According to mBJ, marcasite FeS2 in Pnnm ((001)-plane biaxial strain: +1.5%, cell clamped out of plane) has a calculated electronic band gap of 1.8 eV.
At the mBEEF level, Zr2TiHfN4 in I4/mmm shows a calculated electronic band gap of 0.0 eV.
At the r2SCANh level, SiTe2 in Ibam (+1.5% biaxial strain in the (001) plane) shows a calculated electronic band gap of 1.0 eV.
At the PET-OMat-S+D3(BJ) (machine-learned potential) level, potassium cesium phosphide (KCs2P) in Fm-3m shows a heat of formation of -0.1 eV per atom.
According to r2SCAN+D4, strontium cadmium oxide (Sr4CdO5) in I4/mmm (remark: doubtful) has a harmonic mean of the directional hole effective masses of 2.673 m_0.
At the mBEEF level, Sr2BaPbS4 in P2/m shows a harmonic mean of the directional hole effective masses of 0.857 m_0.
At the DFT-PBEsol level, Cs2SeF2BrCl3 in Fmm2 shows a volume per atom of 29 Å^3/atom.
At the TM level, palladium silver gold oxide (Pd3Ag2AuO6) in P2/m shows a volume per atom of 14 Å^3/atom.
According to SOGGA, C1 N1 Ti1 V1 in P4mm has a heat of formation of -1.1 eV per atom.
At the WC level, lead zinc selenide (PbZnSe2) in Cm shows a heat of formation of -0.4 eV per atom.
At the DFT (LDA) level, In2N in P63mc shows a calculated electronic band gap of 0.0 eV.
According to r2SCAN+D3(BJ)-ATM, Li2 Se2 Sn1 Sr1 Te2 in Fmm2 has an electron effective mass m* of 0.41 m_0.
According to DFT-HSE06, As1 La2 S1 in P4/mmm has a density of electronic states g(E) within roughly 0.2 eV on either side of the Fermi level of 0.283 states/eV per atom and a Fermi-surface average of vF of 8.760 10⁵ m/s.
At the SevenNet-0 (machine-learned potential) level, YWF6 in Fm-3m (remark: without LO-TO splitting) shows a highest-frequency Γ mode without LO–TO splitting of 618 1/cm.
According to DFT-r2SCAN, gold aluminum oxide (AuAlO2) in Pna21 has a harmonic mean of the directional hole effective masses of 1.247 m_0.
At the DFT-HSE06 level, intermetallic La2Ir2Ni in Immm shows a density of electronic states g(E) within roughly 0.2 eV on either side of the Fermi level of 0.369 states/eV per atom, a polycrystalline shear modulus in the Voigt-Reuss-Hill approximation of 26.23 GPa, a Young's modulus (Voigt–Reuss–Hill average) of 73.30 GPa, a Poisson's ratio νH in the Hill approximation of 0.397, a longitudinal acoustic velocity (polycrystalline average) of 3.656 km s⁻¹ and a speed of sound (shear waves, polycrystal) of 1.511 km s⁻¹.